formula, symmetry, method, ΔHf [eV per atom]
Rb7Mn2I11, "P1, no. 1", r²SCAN+U+rVV10, -1.43
Cu2ZnO2, "Ibam, no. 72", r2SCAN meta-GGA, -0.81
TaVSbTe6, P3, r²SCAN+rVV10, -0.30
Ir3Cu5, P63/mmc, r2SCAN meta-GGA, 0.10
ScIn5S4, "Pnnm, no. 58", r²SCAN+rVV10, -0.79
PtTi2O6, "Pnc2, no. 30", r2SCAN meta-GGA, -2.42
Zr3Se5, "P-1, no. 2", r²SCAN+rVV10, -1.59
NaWSi2, C2/m, r2SCAN meta-GGA, -0.19
Mo2Ni3Si, P63/mmc, r2SCAN meta-GGA, -0.34
Sc2RhO5, "R-3m, no. 166", r2SCAN meta-GGA, -2.53
Ni5P4, "R3m, no. 160", r2SCAN meta-GGA, -0.40
Sb2F5, P21, r²SCAN+rVV10, -2.33
MnSi2Bi, "C2/m, no. 12", r²SCAN+rVV10, -0.14
Nb2SeS2, "P-1, no. 2", r²SCAN+rVV10, -1.11
CuPdTe3, "P4/nmm, no. 129", r²SCAN+rVV10, -0.11
Cu2AuGe, "P21/m, no. 11", r2SCAN meta-GGA, 0.02
Ba3Zn3N4, "P-1, no. 2", r2SCAN meta-GGA, -0.52
VBe3, Pm-3m, r2SCAN meta-GGA, -0.13
ZrGe7, "Imma, no. 74", r2SCAN meta-GGA, -0.08
BiSc3Te6, "R3m, no. 160", r²SCAN+rVV10, -1.10
Cs3PrN2, P-1, r2SCAN meta-GGA, -0.46
PmScSiO5, P-1, r2SCAN meta-GGA, -3.57
SrCrTiO6, "P-1, no. 2", r2SCAN meta-GGA, -2.77
double perovskite Ca2ScOsO6, -, r2SCAN meta-GGA, -2.79